{"compound": "Cu4ZnO3", "space_group": "P2/m", "method": "r²SCAN", "volume [Å³/atom]": 11.2}
{"compound": "Ni2Mo3O8", "space_group": "P63mc", "method": "r²SCAN+U+rVV10", "volume [Å³/atom]": 10.8}
{"compound": "Mn₃SiZr₂", "space_group": "P6₃/mmc", "system": "no spin", "method": "r²SCAN", "volume [Å³/atom]": 14.2}
{"compound": "O₄TcTi", "space_group": "P4̄2₁m", "method": "r²SCAN+U", "volume [Å³/atom]": 10.8}
{"compound": "InO₃Ru", "space_group": "Pnma", "method": "r²SCAN", "volume [Å³/atom]": 11.1}
{"compound": "MgO₅SiTe", "space_group": "R3̄", "method": "r²SCAN+rVV10", "volume [Å³/atom]": 14.1}
{"compound": "AlInSn", "space_group": "P3", "method": "r²SCAN", "volume [Å³/atom]": 26.7}
{"compound": "CrF₂MnO", "space_group": "P1̄", "method": "r²SCAN+U", "volume [Å³/atom]": 13.4}
{"compound": "Sr5GeAs2", "space_group": "Pna21", "system": "no spin", "method": "r²SCAN", "volume [Å³/atom]": 33.1}
{"compound": "GaO₂Sc", "space_group": "P2₁/c", "method": "r²SCAN", "volume [Å³/atom]": 13.0}
{"compound": "Co2GaB", "space_group": "P-3m1", "method": "r²SCAN", "volume [Å³/atom]": 10.5}
{"compound": "Ca₃Se₂Te", "space_group": "P6₃/mmc", "method": "r²SCAN", "volume [Å³/atom]": 28.2}